Computed values

Q: What does r²SCAN give for orthorhombic Y₄S₃O₃ [Pnc2]?
A: The mixing energy relative to Y₂O₃ and Y₂S₃ in the Pbcn structure is 155.9 meV atom⁻¹.